Simulation summary

Crystal, Functional, Computed E_g (direct) [eV]
2H-InCuO2, DFT-PBEsol, 0.690